We ran DFT (r2SCAN) on Si solute atom in the Σ9 (114)/[1$\bar{1}$0] symmetric tilt GB of face-centred cubic Ir (substituting for Ir 3.0 Å from the boundary plane, one solute atom per 1.25 nm²) (remark: this method missed its lab check) and found that its impurity segregation energy with respect to the substitutional position in bulk Ir (negative = attractive) is -0.67 eV.